Computed values

Mn<sub>3</sub>Ni<sub>2</sub>O<sub>8</sub>(010) surface (space group #12) by r2SCAN+U+rVV10 → semilocal ionisation energy 5.80 eV, semilocal electron affinity 3.96 eV